Computed values

formula; symmetry; system; theory; result; experiment
rutile WO2; P42/mnm; (100) surface, 10.0 Å film; AM05; work function 5.80 eV; WO2 (P21/c): work function 4.95 eV
rock salt yttrium monoxide(001) surface; -; 14.5 Å thick film; GGA-PBE; "mean distance to the nearest neighbour 2.353 Å; distance between the film's outermost nuclei 12.10 Å; shortest distance between two atoms 2.270 Å"; -